Computed values

formula; case; method; remark; result
pristine W(110); "reaction Hf(NMe2)4 → C8H23HfN4* + H* (by C-H scission; Hf(NMe2)4 = tetrakis(dimethylamido)hafnium) at a full inhibitor layer of hexamethyldisilazane (bound by SiMe3(NHSiMe3) → Si2C6H18N* + ½ H2; 2.0 per nm²), simulation cell cross-section 1.48 nm²"; rev-vdW-DF2//r²SCAN+rVV10; "not checked against measurements; a product has no bond to the surface, and might desorb; the inhibitors move aside, over an unknown barrier"; reaction energy from the separated reactants to the adsorbed products 0.23 eV
Al(CH3CH(CH2)CH3)3* + ScCl3* → Al(CH3CH(CH2)CH3)3Cl* + ScCl2* on the Al/Sc-terminated Al3Sc(111) surface; -; rev-vdW-DF2; this method puts whole depositions too far uphill; ΔE of reaction with adsorbates at infinite separation 1.07 eV
reaction Si(CH3)(OC(CF3)(CHC(CF3)(O)))* → hfac* + SiCH3* on Ru(0001); hfac: hexafluoroacetylacetonate; RPBE//rev-vdW-DF2; not checked against measurements; ΔE of reaction with adsorbates at infinite separation -0.17 eV
Si(100)(2×1) saturated with one NH2/H pair per dimer (all NH2 on one side of the row); reaction NH2* + aniline → NHPh* + NH3, simulation cell cross-section 1.18 nm²; ωB97M-V//r²SCAN+rVV10 with a CCSD(T) cluster correction; not checked against measurements; "reaction energy from the separated reactants to the adsorbed products -0.70 eV; overall reaction energy, separated reactants to separated products -0.30 eV; by-product desorption energy 0.40 eV"
bare m-HfO2(001) surface; "etch step (*Cl)3(*O)(*OH)HfCl → the surface without it + HfCl4(g) (HfCl4 leaving; once the site has reacted with 4 HCl), 1.06 nm^2 surface supercell"; HSE06-D3(BJ)//r²SCAN+rVV10; "not checked against measurements; the surface is metastable, as it has a lower form"; "ΔE_rxn including desorption of the products 1.94 eV; E_des of the gaseous product 2.93 eV"
conversion of an adsorbed C6 ring into an adsorbed C6 chain on the Si termination of TaSi2(10-12); chain-C6: a chain of bare carbon atoms, ring-C6: a ring of bare carbon atoms; optB88-vdW//rev-vdW-DF2; "not checked against measurements; the surface itself rearranges"; ΔE of reaction with adsorbates at infinite separation -1.07 eV
reaction Ru(tmm)* → Ru* + tmm* on Al-terminated RuAl(100); tmm: trimethylenemethane; RPBE//rev-vdW-DF2; this method puts whole depositions too far uphill; ΔE of reaction with adsorbates at infinite separation 0.01 eV
fragmentation of a C6 chain adsorbed on Si-terminated Mo3Si(110) into surface-bound CCCCC and adsorbed atomic carbon; chain-C6: a chain of bare carbon atoms; RPBE//rev-vdW-DF2; not checked against measurements; ΔE of reaction with adsorbates at infinite separation 0.49 eV
splitting of chemisorbed TiBr3 into adsorbed TiBr2 and a bromine adatom on Si-terminated C54-type TiSi2(111); -; RPBE//rev-vdW-DF2; this method puts whole depositions too far uphill; ΔE of reaction with adsorbates at infinite separation -0.25 eV
reaction Al(EtCp)(CH3)* → Al(EtCp)* + CH3* on Al/Ni-terminated NiAl(110); -; optB88-vdW//rev-vdW-DF2; this method puts whole depositions too far uphill; ΔE of reaction with adsorbates at infinite separation 0.05 eV
N(CH3)2 group transfer from adsorbed Al(N(CH3)2)(CH3)2 to the Al-terminated Al3Ti(110) surface leaving adsorbed Al(CH3)2; -; rev-vdW-DF2; this method puts whole depositions too far uphill; ΔE of reaction with adsorbates at infinite separation 0.07 eV
surface step SiI(ads) → I(ads) + Si(ads) on NiSi2(111) with Si termination; -; optB88-vdW//rev-vdW-DF2; not checked against measurements; ΔE of reaction with adsorbates at infinite separation -0.46 eV
reaction Mo(OH)* → Mo* + OH* on Si-terminated hexagonal MoSi2(10-11); -; RPBE//rev-vdW-DF2; this method puts whole depositions too far uphill; ΔE of reaction with adsorbates at infinite separation 0.60 eV
(0001) surface of rhenium carrying 3.8 F per nm² on the terrace; etch step *ReF + *F → ReF2(g) (the Re is an adatom, and takes F from the terrace), 1.05 nm^2 surface supercell; RPBE//r²SCAN+rVV10; "not checked against measurements; the open-shell product is less sure"; "ΔE_rxn including desorption of the products 4.14 eV; E_des of the gaseous product 4.52 eV; desorption energy of the gaseous product from its lowest adsorbed form found 4.60 eV"
Mo(110) with 3.6 F per nm² on its terrace; etch step *MoO2 + *F → MoO2F(g) (the Mo is an adatom, and takes F from the terrace), 1.12 nm² cell; RPBE//r²SCAN+rVV10; "not checked against measurements; the open-shell product is less sure"; "ΔE_rxn including desorption of the products 3.45 eV; E_des of the gaseous product 2.72 eV; desorption energy of the gaseous product from its lowest adsorbed form found 3.51 eV"
H elimination from cyclo[CH2CH2CH2CHCHCH]* on Ir(211) to give chd* + H*; chd: 1,3-cyclohexadiene; rev-vdW-DF2; not checked against measurements; ΔE of reaction with adsorbates at infinite separation -0.59 eV
rutile-structured SnO2(110) after surface fluorination to 9.3 F/nm²; ligand transfer F* + AlCl(CH3)2 → CH3* + AlFCl(CH3), which hands CH3 to a top Sn atom (originally bonded to 5 O and 1 F), 1.29 nm^2 surface supercell; rev-vdW-DF2//r²SCAN+rVV10; "not checked against measurements; other bonds change too; sensitive to the slab's thickness"; "overall reaction energy, separated reactants to separated products -1.56 eV; energy of reaction from the isolated reactants to the adsorbed products, without desorption -1.82 eV; E_des of the gaseous product 0.26 eV"
β-Si3N4(0001) surface terminated with 6.0 OH nm⁻² and 6.0 NH nm⁻²; reaction O-H* + Ru(EtCp)(dmpd) → O-Ru(EtCp)* + Hdmpd (Ru(EtCp)(dmpd) = (2,4-dimethylpentadienyl)(ethylcyclopentadienyl)ruthenium), simulation cell cross-section 1.50 nm²; ωB97M-V//r²SCAN+rVV10; "not checked against measurements; the slab has a lower form"; "reaction energy from the separated reactants to the adsorbed products -0.41 eV; overall reaction energy, separated reactants to separated products 1.17 eV; by-product desorption energy 1.58 eV"
Br-terminated Ge(100)-(2×1) (one Br per dimer atom); "etch step (*Ge)2GeBr2 → the surface without it + GeBr2(g) (GeBr2 leaving; once the site has reacted with 1 Br2), supercell cross-section 1.28 nm²"; rev-vdW-DF2//r²SCAN+rVV10; "r2SCAN+rVV10 missed its lab check on desorption; includes the strain of a crowded layer"; ΔE for the reaction giving separated products 0.07 eV
elementary step CH3OH* + * → CH2OH* + H* on Co(0001); -; optB88-vdW//rev-vdW-DF2; not checked against measurements; ΔE of reaction with adsorbates at infinite separation 0.16 eV
surface reaction SiFN(CH3)2* → SiN(CH3)2* + F* on the Si-terminated MnP-type RhSi(011) surface (axes b < a < c); -; rev-vdW-DF2; not checked against measurements; ΔE of reaction with adsorbates at infinite separation 0.40 eV
reaction Co(acac)* + H* → Co* + Hacac* on Al/Co-terminated CoAl(110); Hacac: acetylacetone (enol), acac: acetylacetonate; RPBE//rev-vdW-DF2; "this method puts whole depositions too far uphill; the program warned about an electronic state; may include the slab's own magnetism"; ΔE of reaction with adsorbates at infinite separation 1.14 eV
a-MoO3 surface (4.1 OH nm⁻²) representing the native oxide of molybdenum; reaction HfCp2Cl2 → Hf(C5H5)2Cl* + Cl* (HfCp2Cl2 = dichlorobis(cyclopentadienyl)hafnium), simulation cell cross-section 1.46 nm²; rev-vdW-DF2//r²SCAN+rVV10; "not checked against measurements; one patch of a glass that a learned potential made"; reaction energy from the separated reactants to the adsorbed products -1.16 eV
otherwise H-covered 4H-SiC(000-1); "reaction CH3* → CH2* + H* (decomposition of an adsorbed fragment; the group's H moves to a surface C atom that is two bonds from its site) at two neighbouring top atoms (C-CH3 and bare C), 0.98 nm² cell"; HSE06-D3(BJ)//r²SCAN+rVV10; not checked against measurements; energy of the products relative to the reactants -0.17 eV